DFT results

The Si vacancy at the 30° Shockley partial dislocation in cubic silicon (Fd-3m) (Burgers vector 1/6⟨112⟩, line along ⟨110⟩, glide plane (111), core structure: glide set, with its core atoms paired along the line, one defect per 15.4 Å of line) was studied in HSE06 on r2SCAN geometries (remark: not checked against measurements), where its lowest-formation-energy charge state in the dislocation core, EF at midgap equals 0.00 e, its equilibrium charge state q in the bulk for EF = E_VBM + Eg/2 equals 0.00 e, its charge transition level ε(0/-1) at the dislocation core, relative to the bulk VBM equals 1.02 eV, its charge transition level ε(+2/+1) in the bulk, relative to the VBM equals 0.08 eV, its charge transition level ε(+1/0) in the bulk, relative to the VBM equals 0.12 eV and its charge transition level ε(0/-1) in the bulk, relative to the VBM equals 0.79 eV.